Compound  Space group  Functional  Result
CdPb3F8  Pm-3m  r2SCAN  n(Pb 6s) per atom summed over filled states 1.9; occupied Pb 6s band centre relative to the VBM -4.30 eV; n(Pb 6p) per atom summed over filled states 0.7; occupied Pb 6p band centre relative to the VBM -3.29 eV; n(Cd 4d) per atom summed over filled states 10; occupied Cd 4d band centre relative to the VBM -5.97 eV
ZnAu3Sr2Ge4  P-4m2  r2SCAN  imaginary part of the dielectric constant due to interband transitions at 3 eV 12; imaginary part of the dielectric constant due to interband transitions at 5 eV 6.8
Zr2GdLaO7  Imma  r2SCAN  nearest-neighbour Zr–O distance 2.09 Å; nearest-neighbour Gd–O distance 2.26 Å; nearest-neighbour La–O distance 2.37 Å
PdIr3Sr2Ge4  P-4m2  r2SCAN  ħω_p (intraband, unscreened) 3.73 eV; minimum Drude plasma frequency over polarization directions 1.91 eV; position of the lowest plasmon resonance 15.13 eV; plasmonic FOM (−Re ε/Im ε) at 633 nm 0.77; solar absorptance α_s (opaque) 37 %; visible transmittance T_vis at a film thickness of 10 nm 37 %
Pu3DyNa4S8  R-3m  r2SCAN  cell volume per atom 23.5 Å³ per atom
Au3IrSr2Ge4  P-4m2  r2SCAN  imaginary part of the dielectric constant due to interband transitions at 0.5 eV 47; imaginary part of the dielectric constant due to interband transitions at 0.75 eV 43; imaginary part of the dielectric constant due to interband transitions at 1 eV 31; imaginary part of the dielectric constant due to interband transitions at 1.25 eV 27; imaginary part of the dielectric constant due to interband transitions at 1.5 eV 17; imaginary part of the dielectric constant due to interband transitions at 2 eV 10
PtYP  P63/mmc  r2SCAN  N(E_F) including spin-orbit coupling 0.42 per eV per atom; cohesive energy per atom with spin-orbit coupling (SOC) 5.70 eV atom⁻¹
AlCu4Zr  P6/mmm  r2SCAN  cell volume per atom 14.2 Å³ per atom